Calculated properties

Calculations on GaIn6As2Sb5 (No. 160) with r²SCAN yield a formation energy per atom of -0.24 eV per atom.
With LDA, we obtain for GaZn3Li4Ca2 (No. 115) (remark: doubtful: it includes the strain energy of another functional's geometry) a formation energy per atom of -0.09 eV per atom.
With LDA, we obtain for GaIn2RbI4 (No. 10) a formation energy per atom of -0.87 eV per atom.
With GGA-PBEsol, we obtain for Mg2SrAs2O8 (No. 148) a formation energy per atom of -2.12 eV per atom.
Calculations on HgRbCsTe (No. 93) with GGA-PBEsol yield a formation energy per atom of -0.73 eV per atom.
With SevenNet-l3i5 (machine-learned potential), we obtain for HgAg2Yb3Ge3 (No. 8) a formation energy per atom of -0.51 eV per atom.
With WC, we obtain for anti-K2NiF4-type Ca4As2O (remark: doubtful: it includes the strain energy of another functional's geometry) a formation energy per atom of -1.76 eV per atom.
Calculations on WTaS2Se2 (No. 164) with r2SCAN+D3(BJ)-ATM yield a formation energy per atom of -0.94 eV per atom.
Calculations on PbSnSSe (No. 10) with AM05 (remark: doubtful: it includes the strain energy of another functional's geometry) yield a formation energy per atom of -0.44 eV per atom.
With HSE, we obtain for PbSi5Se8 (No. 12) (remark: doubtful: it includes the strain energy of another functional's geometry) a formation energy per atom of -0.13 eV per atom.
Calculations on Cu3Co5 (No. 25) with PET-OMat-S (machine-learned potential) yield a formation energy per atom of 0.13 eV per atom.
With GGA-PBEsol, we obtain for Zn3Be2Mg2S7 (No. 8) a formation energy per atom of -1.03 eV per atom.
With HSE, we obtain for Bi2SnGa (No. 225) a formation energy per atom of 0.20 eV per atom.
With vdW-DF-cx, we obtain for AuAgS (No. 46) a formation energy per atom of 0.05 eV per atom.
With r²SCAN, we obtain for GdTaO4 (I41/a) a formation energy per atom of -3.49 eV per atom.
With r²SCAN, we obtain for Co2P (No. 139) a formation energy per atom of -0.47 eV per atom. As measured, Co2P (Pnma) has a formation enthalpy of -45 kcal/mol (298 K).
With SevenNet-0 (machine-learned potential), we obtain for Ni2Co3Fe (No. 65) a formation energy per atom of 0.00 eV per atom.
Calculations on MoRb2Br5I (No. 107) with LDA (remark: doubtful: it includes the strain energy of another functional's geometry) yield a formation energy per atom of -1.58 eV per atom.
Calculations on B7N3As2Sb2 (No. 160) with PET-MAD-S 1.6 (machine-learned potential) yield a formation energy per atom of 0.39 eV per atom.
With TM, we obtain for AuCu5 (P-62m) a formation energy per atom of 0.00 eV per atom.
Calculations on EuLiTeF (P4/nmm) with r²SCAN yield a formation energy per atom of -2.50 eV per atom.
With OFR2, we obtain for KCrS2O8 (P-3) a formation energy per atom of -1.68 eV per atom. As measured, KCrS2O8 (phase not stated) has a formation enthalpy of -562 kcal/mol, or -2.03 eV/atom (298 K).
With PET-OMat-S (machine-learned potential), we obtain for InGeTe3 (P21/m) a formation energy per atom of -0.12 eV per atom.
Calculations on C9H14F6N2O4 (No. 4) with r2SCAN+D3(BJ) (remark: doubtful: it includes the strain energy of another functional's geometry) yield a formation energy per atom of -0.80 eV per atom.